## H interstitial near the interfaces of Hf0.5Zr0.5O2 on SiO2 on Si(001), 3.1 Å into the amorphous Hf0.5Zr0.5O2 from interface 2, the first interface of SiO2 with Hf0.5Zr0.5O2, bonded to 1 O at charge +1, bonded to 2 Hf + 1 Zr at charge -1
HSE06 results
remark: one site in one model; shallow levels aren't counted
equilibrium charge state for any Fermi level position in the Si gap: 1 e

## aqueous F⁻-assisted H2O2 oxidation of the Ge-H bond of GeH2(SiH3)-H, a cluster model for SiGe, 1 mol dm⁻³ preassociated etchant, 3 further water molecules treated explicitly, oxidation in one elementary step
B3LYP-D4/C-PCM results
remark: this method missed its lab check; B3LYP-D4 and ωB97M-V disagree, so the saddle may be misplaced; ωB97M-V's barriers for Ge and SiGe are far above those from measured etch rates
increase in Gibbs energy at 25 °C across the pair of points setting the barrier in ωB97M-V: 121.5 kJ mol⁻¹

## cubic scandium(III) oxide, nitrogen-for-oxygen substitution (NO), net magnetization 1 μB (q = 0), 0 μB (q = -1)
DD-r2SCAN results
E(0/-) - E_VBM: 2.84 eV
E_CBM - E(0/-): 3.87 eV

## adsorbed AlCl2I → adsorbed AlClI + adsorbed Cl on η2-CuAl(001) with Al/Cu termination, lattice axes labelled so that b < c < a
harmonic transition-state theory on optB88-vdW//rev-vdW-DF2 results
remark: the same calculation in rev-vdW-DF2 missed its lab check on barriers; the saddle is mainly another motion than the bond's breaking
log10(k_1/s⁻¹), forward step, T = 200 °C: 9.0
log10(k_1/s⁻¹), forward step, T = 300 °C: 9.8
log10(k_1/s⁻¹), forward step, T = 400 °C: 10.3
lg(k_rev/s⁻¹) at 300 °C, site-normalised, unit coverages: 9.8
log10 of the fraction of gas-phase collisions with the surface that lead to reaction at 300 °C: 0.0

## CH2CH* → CH2C* + H* on Hf/N-terminated HfN(100)
RPBE//rev-vdW-DF2 results
remark: not checked against measurements
surface reaction energy ΔE, each adsorbate in its own cell: 0.66 eV

## α-quartz SiO2(10-10) (vicinal silanol density 7.6 nm⁻²), Hf atom (bonded to 4 Cl, and to O of the surface) of intact adsorbed HfCl4, coverage 0.76 × 10¹⁴ cm⁻²
HSE06 ΔSCF on r2SCAN+rVV10 geometries results
remark: not checked against measurements; less sure for a transition metal in a compound
Hf 4f7/2 BE shift from Hf with 4 bonded Cl neighbors in HfCl4 vapor: -0.96 eV

## an NbOI2-type monolayer of NbOFCl (F above, Cl below), uniform polarization reversal at fixed lattice
r2SCAN results
remark: not checked against measurements
barrier to ferroelectric switching: 10.84 meV per 8-atom cell

## gas-phase oxidative-addition pathway from IrCl(CO)3 + CH3OH to IrH(CH3O)Cl(CO)3
ωB97X-D3(BJ) results
molar reaction entropy Δ_rS at T = 298 K and p = 1 bar: -166.0 J/(mol K)
ΔZPE of reaction: 0.4 kJ mol⁻¹